According to DFT (r2SCAN), monoclinic ordered Mg0.5Cd1.5Hf2Pt3 (Pm) has an average distance between Mg and its 11 nearest neighbours of 2.986 Å and an average distance between Cd and its 11 nearest neighbours of 2.977 Å.